formula; case; functional; remark; result
Si(100)-(2×1):I with one I per dimer atom; etch step F2(g) → F (on a further I) + F (on a further I), with none of the surface's bonds parted, and I-I formed (the first reaction of F2 near the Si-Si dimer bond of (*Si)2(*SiI)SiI), A_cell = 1.18 nm²; rev-vdW-DF2//r2SCAN+rVV10; "not checked against measurements; includes the strain of a crowded layer"; energy of the product state with respect to the non-interacting reactants -1.72 eV
the reaction CH3NHC* → CH2NHC* + H* on Co/Si-terminated CoSi2(110); -; optB88-vdW//rev-vdW-DF2; not checked against measurements; reaction energy with each species adsorbed separately 0.29 eV
fluorinated beta-Ga2O3(010), 11.6 F/nm²; "ligand transfer F* + TiCl4 → Cl* + TiFCl3, which hands Cl to a top Ga atom (originally bonded to 3 F and 2 O; already with 1 Cl in place of as many F), 1.37 nm² slab cell"; r2SCAN+rVV10; "not checked against measurements; the ligand ends on another atom; the surface is metastable, as it has a lower form"; energy of the separated products relative to the most strongly bound state found 1.49 eV
SiF3N(CH3)2(ads) → SiF2N(CH3)2(ads) + F(ads) on HfSi(210) (Si termination, b < c < a setting); -; optB88-vdW//rev-vdW-DF2; not checked against measurements; reaction energy with each species adsorbed separately -0.92 eV